Simulation summary

* BaPbSn₂O₆ in No. 123: r²SCAN ΔEf -2.00 eV atom⁻¹
* ScFe5 in P6/mmm: MACE-MPA-0 (machine-learned potential) volume 13.6 A^3/atom
* TiSi3O8 in P3m1, +4.5% biaxial strain in the (10-10) plane: r²SCAN c lattice constant 9.359 angstrom, calculated density 1.858 g/cm^3, mean distance to the closest neighbouring atom 1.643 angstrom, minimum first-shell distance around Ti 1.771 angstrom, longest Ti–X distance (X = first-shell neighbor) 1.890 angstrom, strain perpendicular to the (101̄0) plane -4.602 %
* HfSiO₄ (hafnium(IV) silicate) in No. 164: HSE06 computed direct gap Eg,dir 5.336 eV
* ordered Ga₀.₅Al₁.₅O₃ in No. 8, uniaxial strain ε = +0.8% along [001]: PBEsol longest Al–X distance (X = first-shell neighbor) 2.018 angstrom, average transverse strain -0.261 %
* NiFe in R-3m: SCAN computed bandgap energy 0.00 eV
* RbCu4S3 in P4/mmm: PET-OMat-S (machine-learned potential) ΔEf -0.41 eV atom⁻¹
* RuNiCu₂ in No. 8, (100) in-plane biaxial strain of -2%: PBE near-Fermi-level density of states (DOS, window half-width ≈ 0.2 eV) 1.211 states/eV per atom, mean Fermi velocity ⟨vF⟩ 2.107 10⁵ m/s, spin polarization around the Fermi energy -16.68 %, largest on-site spin moment 0.189 μB, energy difference ΔE with respect to the unstrained lattice 12.16 meV/atom, average in-plane stress (tensile positive) -8.132 GPa
* KBeMnF₆ in No. 11: PBE+U magnetic moment 0.00 μB/atom
* VS₂ (vanadium(IV) sulfide) in No. 164: PBE+D3(BJ) elastic stiffness coefficient c13 18.18 GPa, elastic stiffness coefficient c33 57.60 GPa, elastic stiffness coefficient c44 26.84 GPa, ν_VRH 0.183
* Zn₃SeTe₂ in No. 119: PBE hole conductivity effective mass (directional harmonic mean) 0.191 m0, Voigt–Reuss–Hill shear modulus 19.31 GPa, isotropic Young's modulus in the Voigt–Reuss–Hill (VRH) scheme 50.53 GPa, elastic stiffness coefficient c11 76.94 GPa, elastic stiffness coefficient c12 21.89 GPa
* alpha-cristobalite SiO2 in P41212: MACE-MPA-0 (machine-learned potential) total energy with respect to the I4/mmm structure -9.18 meV/atom